Computed values

| Crystal | Theory | Nearest-neighbor distance from adsorbate Ru to surface Ru [Å] | Minimum bond length from adsorbed-species carbon to surface ruthenium [Å] | r_max(C–C), adsorbate-internal bonds [Å] | Longest Ru–C bond in the adsorbed species [Å] | d(Ru–H) in the adsorbate [Å] |
|---|---|---|---|---|---|---|
| Ru(CH3C(CH)CHC(CH2)CH3)(EtCp) adsorbed on Ru(10-15) | rev-vdW-DF2 | 2.54 | 2.02 | 1.53 | 2.50 | 1.97 |